Simulation summary

| crystal | system | theory | remark | result |
|---|---|---|---|---|
| one K atom on free-standing monolayer 1H-TaS2 with two S vacancies, one in each face and as close as they can be | - | rev-vdW-DF2 | the same calculation in r2SCAN+rVV10 missed its lab check; a lower state that displaces an atom of the sheet isn't counted | E_bind at the most favourable binding site, free-atom reference, positive when bound 3.12 eV; most favourable site energy per K atom relative to bulk K -2.29 eV; energy at the most stable site relative to an adatom on the pristine sheet 0.28 eV |
| B/Y co-substituted wurtzite AlN with cation-site fractions of 4.17% B and 4.17% Y | stress-free, Al44B2Y2N48 SQS supercell, one configuration | r²SCAN | the same calculation in r2SCAN+rVV10 missed its lab check | εxx^∞ (x ⊥ c) 4.37; high-frequency dielectric constant parallel to the c axis 4.52 |